TiGeSi [F222], (110) surface, 6.4 Å film by PBE → N(E) within ~0.2 eV of EF 0.511 states/eV per atom
ordered TaAs0.5P0.5 [#44], (100) face, 8.4 Å slab by r2SCAN → N(E) within ~0.2 eV of EF 0.492 states/eV per atom
RuPt4 [Immm], (001) surface, 6.9 Å film by PBEsol → N(E) within ~0.2 eV of EF 1.098 states/eV per atom
MgHg2, (001) surface slab, ca. 14 Å thick, in the ordered crystal's own setting, outermost Hg sites occupied by Pb by vdW-DF-C09 → N(E) within ~0.2 eV of EF 0.319 states/eV per atom
YGe3 [#63] by r2SCAN+SOC → N(E) within ~0.2 eV of EF 0.294 states/eV per atom
bcc Au, (111) face, 7.5 Å slab by PBE → N(E) within ~0.2 eV of EF 0.307 states/eV per atom
NiCuAl2 [#123] by PBEsol → N(E) within ~0.2 eV of EF 0.223 states/eV per atom, avg. Fermi velocity vF 9.280 10⁵ m/s
WPb2 [#180], (0001) face, 10.2 Å slab by optB86b-vdW → N(E) within ~0.2 eV of EF 0.954 states/eV per atom
HfTaSe4 [C2/m], sheet, 1 layer by PBE (remark: doubtful) → N(E) within ~0.2 eV of EF 0.378 states/eV per atom
BaScGeSi [Amm2] by PBE → N(E) within ~0.2 eV of EF 0.778 states/eV per atom, avg. Fermi velocity vF 2.707 10⁵ m/s
TiNbN2 [P3m1], (11-20) surface, 4.8 Å film by PBEsol (remark: doubtful) → N(E) within ~0.2 eV of EF 0.296 states/eV per atom
VNbO4 [#109], (110) face, 9.4 Å slab by PBEsol → N(E) within ~0.2 eV of EF 0.421 states/eV per atom, spin polarization near EF 89.60 %, maximum site-projected spin moment 1.386 μ_B
Ta3Cu [#221], (111) face, 4.6 Å slab by r2SCAN → N(E) within ~0.2 eV of EF 1.300 states/eV per atom
BaCu [#194] by PBE → N(E) within ~0.2 eV of EF 0.659 states/eV per atom
HfCuGe [I4/mmm], (001) surface, 13.3 Å film by revPBE → N(E) within ~0.2 eV of EF 0.418 states/eV per atom
SrPd2As2 [#129], (100) face, 9.0 Å slab by PBE → N(E) within ~0.2 eV of EF 0.545 states/eV per atom
LaRu2P2 [#139], (101) face, 7.5 Å slab by PBEsol → N(E) within ~0.2 eV of EF 0.763 states/eV per atom
HfTaB2 [#123] by PBEsol → N(E) within ~0.2 eV of EF 0.311 states/eV per atom, avg. Fermi velocity vF 7.799 10⁵ m/s
Ti3Sn [#63], (001) face, 4.7 Å slab by PBEsol → N(E) within ~0.2 eV of EF 1.926 states/eV per atom
SrPb [#63], (010) face, 18.3 Å slab by PBE → N(E) within ~0.2 eV of EF 0.417 states/eV per atom
Sn2PbSi [#160], (11-20) face, 6.7 Å slab by r2SCAN → N(E) within ~0.2 eV of EF 0.517 states/eV per atom
Sr2Ag2AsPb [#187], (11-20) face, 9.4 Å slab by PBE+D3(BJ) → N(E) within ~0.2 eV of EF 0.699 states/eV per atom
Ti [#191], (11-20) face, 9.1 Å slab by LDA → N(E) within ~0.2 eV of EF 1.609 states/eV per atom
fluorite-type PtAl2 [Fm-3m], (110) surface, 10.4 Å film by PBE → N(E) within ~0.2 eV of EF 0.458 states/eV per atom
Ti3Cu2Al [#59], (010) face, 12.5 Å slab by r2SCAN → N(E) within ~0.2 eV of EF 0.716 states/eV per atom
MgZrRuIn [#99] by optB88-vdW → N(E) within ~0.2 eV of EF 0.523 states/eV per atom, avg. Fermi velocity vF 4.141 10⁵ m/s
TaC [#216], (110) face, 17.0 Å slab by LDA → N(E) within ~0.2 eV of EF 0.388 states/eV per atom
AuLiGa [#216], (110) face, 14.9 Å slab by RPBE+D3 → N(E) within ~0.2 eV of EF 0.425 states/eV per atom
LuIn3 [Pm-3m] by r2SCAN → N(E) within ~0.2 eV of EF 0.413 states/eV per atom
TiNbGe4 [#38] by r2SCAN → N(E) within ~0.2 eV of EF 0.525 states/eV per atom
W2Mo [I4/mmm], (001) surface, 18.9 Å film by optB88-vdW → N(E) within ~0.2 eV of EF 0.822 states/eV per atom
LiNiCdIn [#216], (110) face, 6.8 Å slab by PBE → N(E) within ~0.2 eV of EF 0.499 states/eV per atom